Simulation summary

PBEsol run on NiP₂U [P4/nmm, #129], +1.5% biaxial strain in (001), no Poisson relaxation finished: net spin moment = 0.28 μ_B/atom
HSE06 run on Mo₂Se₈TaV [P3m1, #156] finished: net spin moment = 0.08 μ_B/atom
OFR2 run on Mn3Co5 [Pmm2], +4.5% biaxial strain in the (001) plane (remark: doubtful) finished: net spin moment = 0.51 μ_B/atom
rVV10 run on V2MoS6 [P-1] finished: net spin moment = 0.02 μ_B/atom
rSCAN run on L12 Pd₃V, biaxial ε∥ = -1%, (001) plane (remark: doubtful: the cells may be in different spin or electronic states, so their differences needn't come from the stated change) finished: net spin moment = 0.35 μ_B/atom
HSE06 run on CoMoSi [F4̄3m, #216] finished: net spin moment = 0.32 μ_B/atom
r2SCAN+rVV10 run on BaIrO₆Pt [P312, #149], biaxial ε∥ = +1%, (0001) plane finished: net spin moment = 0.33 μ_B/atom
r2SCAN run on Ca₂IrO₆Zn [C2/m, #12] finished: net spin moment = 0.30 μ_B/atom
PBEsol run on Gd₂InO₂ [I4/mmm, #139] finished: net spin moment = 2.81 μ_B/atom
HSE06 run on Fe₁₂NiPd₃ [Pm3̄m, #221] finished: net spin moment = 2.48 μ_B/atom
TM run on CrCuTe₂ [R3̄m, #166], under an applied pressure of 4 GPa finished: net spin moment = 0.69 μ_B/atom
LDA+U run on CaCr₂S₄ [P2/m, #10], 120° spin-spiral state finished: net spin moment = 0.00 μ_B/atom